{"compound": "wurtzite boron arsenide", "space_group": "P6_3mc", "method": "r2SCAN meta-GGA", "Pugh's ratio B/G": 1.01, "P-wave velocity V_P [km/s]": 7.92, "shear wave velocity [km/s]": 5.17, "average sound velocity [km/s]": 5.66, "Debye temperature T_D [K]": 705, "minimal lattice thermal conductivity (k_min) [W/(m K)]": 1.8, "experiment": "BAs (zincblende, F-43m): Debye temperature 800 K"}
{"compound": "Ca2CuSi3", "space_group": "Fmmm", "method": "r2SCAN meta-GGA", "d_NN(Cu–Si) [Å]": 2.29, "d_NN(Ca–Si) [Å]": 3.17}
{"compound": "SrGe2Br6", "space_group": "P2_1/c", "method": "r2SCAN+rVV10 shifted to the HSE06 gap", "long-wavelength refractive index": 2.07, "optical permittivity ε_opt": 4.29, "optical constant n at 589 nm": 2.17, "zero-frequency electronic birefringence Δn(0)": 0.083, "birefringence value (Δn) at λ = 589 nm": 0.094, "Abbe number V_d": 15}
{"compound": "Cu2CoF8", "space_group": "P-1", "method": "r2SCAN+U+rVV10", "Pugh's ratio B/G": 2.01, "P-wave velocity V_P [km/s]": 4.69, "shear wave velocity [km/s]": 2.57, "average sound velocity [km/s]": 2.86, "Debye temperature T_D [K]": 375, "minimal lattice thermal conductivity (k_min) [W/(m K)]": 1.1}
{"compound": "Sc3SiSe", "space_group": "P21/m", "method": "r2SCAN meta-GGA", "n(Sc 3d) per atom summed over filled states": 1.9, "occupied Sc 3d band centre relative to E_F [eV]": -1.77, "n(Si 3p) per atom summed over filled states": 3.5, "occupied Si 3p band centre relative to E_F [eV]": -2.28, "n(Se 4p) per atom summed over filled states": 4.7, "occupied Se 4p band centre relative to E_F [eV]": -4.78}
{"compound": "CuHgSeCl", "space_group": "Pbam", "method": "r2SCAN shifted to the HSE06 gap", "calculated absorption threshold measured from the band-gap energy [eV]": 0.35, "absorption threshold for vertical transitions at α = 10 μm⁻¹ [eV]": 2.55, "direct absorption coefficient at 589 nm [per μm]": 4.1, "η_max of an ideal 0.5 μm thick solar cell (direct transitions only) [%]": 19.3}
{"compound": "KCuCdS2", "space_group": "P2/c", "method": "r2SCAN+rVV10", "Cu quadrupolar coupling magnitude [MHz]": 60.2, "maximum copper nuclear quadrupole resonance (NQR) frequency [MHz]": 30.2, "EFG tensor eigenvalue V_zz for Cd [×10²¹ V/m²]": 6.63, "Cd-site field-gradient asymmetry parameter": 0.37, "EFG tensor eigenvalue V_zz for S [×10²¹ V/m²]": -2.16, "S-site field-gradient asymmetry parameter": 0.37}
{"compound": "Er5Tl3", "space_group": "P6_3/mcm", "method": "r2SCAN meta-GGA", "ε_2^inter(3 eV)": 8.6, "ε_2^inter(5 eV)": 10}
{"compound": "Li2Sr2AsP", "space_group": "P-6m2", "method": "r2SCAN shifted to the HSE06 gap", "ordinary refractive index at 589 nm": 2.94, "refractive index n_c at 589 nm": 3.65}
{"compound": "Cu3Ti(PO4)4", "space_group": "Pm", "method": "r2SCAN meta-GGA", "n(O 2p) per atom summed over filled states": 5.0, "band center ε_2p − E_VBM of occupied O states [eV]": -3.55}
{"compound": "LaNi4Si", "space_group": "Cmmm", "method": "r2SCAN meta-GGA", "shear modulus G [GPa]": 57.9, "E [GPa]": 154, "transverse contraction ratio": 0.33, "crystallographic density D_x [g/cc]": 7.87, "incompressibility K [GPa]": 147, "Ranganathan–Ostoja-Starzewski anisotropy index": 0.35}
{"compound": "Pd5Cu4In", "space_group": "P4/mmm", "method": "r2SCAN meta-GGA", "shear modulus G [GPa]": 50.5, "E [GPa]": 138, "transverse contraction ratio": 0.36, "crystallographic density D_x [g/cc]": 10.7, "incompressibility K [GPa]": 165, "Ranganathan–Ostoja-Starzewski anisotropy index": 3.8}